Simulation summary

Crystal, Space group, System, Theory, Remark, Result, experimental value
SrLi4CTe, R3m, "(11-20) surface, 6.4 Å film", HSE06, "doubtful: the cells may differ in a second way, such as a distortion that only some of them made, so their differences needn't come from the stated change", calculated minimum direct band gap 0.533 eV, -
monoclinic sodium carbonate, -, "B incorporated on the C sublattice, on 1 of 8 sublattice sites", r2SCAN+rVV10, doubtful: it includes the strain energy of another functional's geometry, substitution energy E_sub -0.61 eV, -
TlBiTe2 (thallium bismuth telluride), R-3m, "(10-10) face, film thickness 4.0 Å", RPBE, -, work function 4.65 eV, -
CGe4PbSi4, Imm2, "Sb incorporated on the Ge sublattice (site 1 of 4), with 5% antimony", PBEsol, -, DOS within ~0.4 eV of EF 0.195 states/eV per atom, -
B2 AuMg, Pm-3m, -, PBEsol, -, DOS within ~0.4 eV of EF 0.277 states/eV per atom, -
Hg4S5Zn (11-20) surface, R3m, film thickness 4.2 Å, HSE06+D4, -, calculated band-gap energy 2.26 eV, -
AgCoV (100) surface, Imm2, film thickness 4.5 Å, PBE, doubtful, DOS within ~0.2 eV of EF 1.283 states/eV per atom, -
IrCoGeSi, P21, "(100) surface, 18.8 Å film", MACE-MPA-0 (machine-learned potential), -, γ_surf 1.24 J/m², -
AlCuHf2O6, R3, -, MACE-MPA-0 (machine-learned potential), -, G_VRH 67.69 GPa; Hill-averaged Young's modulus 179.0 GPa; elastic stiffness constant C11 293.2 GPa; elastic stiffness constant C12 152.9 GPa; elastic stiffness constant C13 97.60 GPa; elastic stiffness constant C33 245.0 GPa, -
GaAlN2, P4/mmm, "(110) surface, 8.3 Å film", PBEsol, -, mean nearest-neighbour (NN) spacing 2.042 Å; slab thickness d between the centres of the outermost atoms 6.360 Å; shortest interatomic distance d_min 1.988 Å, -
xenotime-type lutetium phosphate, -, -, HSE06@PBE, -, calculated band-gap energy 8.03 eV, band gap = 8.3 eV
MgS3SeZn3 (010) surface, Cm, film thickness 7.8 Å, PBEsol, -, electron affinity (EA) 3.53 eV, -